Computed values

In2ZrHfN4 (Imma, #74) | vdW-DF2 (remark: doubtful: it includes the strain energy of another functional's geometry) | energy of mixing ΔE_mix (reference states: HfInN2 and ZrInN2, both in space group P4/nmm) -1.372 meV per atom